rev-vdW-DF2 gives the band of the symmetric Si-O stretch of O bonded to C and Si (mixed with the skeletal bend at Si bonded to C and three O; one mode per cell) at the reacting site after the step O-H* + Si(nPr)(OMe)3 → O-Si(nPr)(OMe)2* + MeOH on α-cristobalite SiO2(101) with 4.9 single silanols per nm² (1.6 nm² cell) (remark: the product may have lower forms) an average length of the stretching bonds of 1.659 angstrom.

HSE predicts that a nearest-neighbor Al_Si–C_i pair in diamond cubic elemental silicon (charge 0, spin 1/2, about C2v symmetry, nucleus: C with 2 Si at 1.82 Å and 1 Al at 1.88 Å, part of the defect and with the most spin) has a smallest-magnitude principal component of the carbon-13 HFC tensor of 5.26 MHz, an intermediate-magnitude principal value of the ¹³C hyperfine tensor of 6.86 MHz, a ¹³C hyperfine principal value A_zz (largest in magnitude) of 158 MHz and a core-polarization contribution to the ¹³C isotropic hyperfine coupling constant of -60.1 MHz.

r2SCAN+rVV10 gives AlN(10-10), with one NH2 on each top Al and one H on each top N, after replacing 1.1 NH2 per nm² by F (0.93 nm² cell) a HOMO level of the slab's upper half relative to vacuum of -5.55 eV and a vacuum-referenced CBM projected on the upper half of the slab of -1.11 eV.

r2SCAN-D4//ωB97X-D3(BJ) predicts that the formation of NiHCl3 from NiCl2 and HCl by gas-phase oxidative addition (remark: the same calculation in ωB97M-V missed its lab check on transition metals' reaction enthalpies; a species has a lower, rearranged form) has an enthalpy of reaction at 298 K of 167.2 kJ/mol.

transition-state theory on ωB97M-V//r2SCAN+rVV10 predicts that the etch step *HfF4 + HCl(g) → *HfF4-Cl + H (on 1 O) (HCl splitting its H-Cl bond) on fluorinated monoclinic HfO2(-111), with 18.3 F per nm² (at a site where one Hf atom starts bonded to O at 1.96, O at 1.98, O at 2.22, F at 2.01, F at 2.05, F at 2.14, F at 2.34 Å, 1.31 nm² cell) (remark: not checked against measurements; the surface is metastable, as it has a lower form) has a log10 of the reaction rate per free site (s⁻¹) from the gas at 1 Torr and 25 °C of -11.8, a log10 of the reaction rate per free site (s⁻¹) from the gas at 1 Torr and 250 °C of -5.8, a log10 of the reaction rate per free site (s⁻¹) from the gas at 1 Torr and 600 °C of -2.6, a log10 of the first-order rate constant in s⁻¹ for reaction of the adsorbed reactant at 25 °C of -7.1, a log10 of the first-order rate constant in s⁻¹ for reaction of the adsorbed reactant at 250 °C of 1.1 and a log10 of the first-order rate constant in s⁻¹ for reaction of the adsorbed reactant at 600 °C of 5.5.

PBEsol + a Boltzmann size-effect model gives LiPd (space group P-6m2, no. 187) (averaged over orientations, single crystal with fully diffuse surfaces) (remark: not checked against measurements; its bulk resistivity comes from a calculation that missed its lab check) a line resistivity at 295 K (5 nm CD, aspect ratio 1) of 38.5 μΩ-cm, a line resistivity at 295 K (10 nm CD, aspect ratio 1) of 21.8 μΩ-cm, a line resistivity at 295 K (20 nm CD, aspect ratio 1) of 13.3 μΩ-cm and a line resistivity at 295 K (50 nm CD, aspect ratio 1) of 8.07 μΩ-cm.

HSE06 (partly with r2SCAN force constants) + T-matrix and Boltzmann transport gives Y_Al in B3 aluminium phosphide (neutral, 1e20 defects/cm³) (remark: the same calculation in r2SCAN missed its lab check; from a small supercell, whose images affect the defect strongly) a ⟨τ_ph-def⁻¹⟩ at 1 THz (IFC perturbation only) of 0.39 ns⁻¹, a ⟨τ_ph-def⁻¹⟩ at 1.5 THz (IFC perturbation only) of 2.7 ns⁻¹, a ⟨τ_ph-def⁻¹⟩ at 2 THz (IFC perturbation only) of 16 ns⁻¹, a ⟨τ_ph-def⁻¹⟩ at 3 THz (IFC perturbation only) of 210 ns⁻¹, a ⟨τ_ph-def⁻¹⟩ at 4 THz (IFC perturbation only) of 100 ns⁻¹ and a ⟨τ_ph-def⁻¹⟩ at 6 THz (IFC perturbation only) of 49 ns⁻¹.

DFT-LDA gives Si-doped wurtzite AlN with Si on 6.25% of cation sites and charge-compensating vacancies on 2.08% of cation sites ((0001) film at +2% biaxial strain, one quasi-random Al44Si3N48 cell, single domain) (remark: not checked against measurements) a stiffness matrix element C11 of 350 GPa, a stiffness matrix element C12 of 111 GPa, a stiffness matrix element C13 of 107 GPa, a stiffness matrix element C33 of 298 GPa and a stiffness matrix element C44 of 119 GPa.

r2SCAN+rVV10 gives RuCp2 adsorbed on fluorinated α-Al2O3(0001), with 15.3 bridging F per nm² (coverage 0.73 per nm², intact) a net charge of the adsorbed species by Bader partitioning of 0.02 e and a vacuum-level change caused by the adsorbate of -0.02 eV.

HSE gives a Si atom (bonded to 4 O at 1.61 to 1.64 Å; 5.5 Å into the amorphous SiO2 from the interface) in a stack of Si(111)–SiO2 interface model 2 (remark: one small model of the interface) a ground-state Si partial charge from intrinsic atomic orbitals of 1.84 e.

CCSD(T)//ωB97X-D3(BJ) predicts that gas-phase negative ion formation via e⁻ + Ti(O)H → TiO⁻ + H (remark: not checked against measurements; some of this molecule's thresholds have a large triples correction) has a reaction threshold energy from thermochemistry at 0 K of 1.22 eV.

r2SCAN+rVV10//rev-vdW-DF2 gives AlI3 on Cu(111) (remark: the same calculation in rev-vdW-DF2 missed its lab check on binding energies) a harmonic Gibbs free energy of adsorption at 10 Pa and 200 °C of -1.59 eV, a harmonic Gibbs free energy of adsorption at 10 Pa and 300 °C of -1.33 eV and a harmonic Gibbs free energy of adsorption at 10 Pa and 400 °C of -1.08 eV.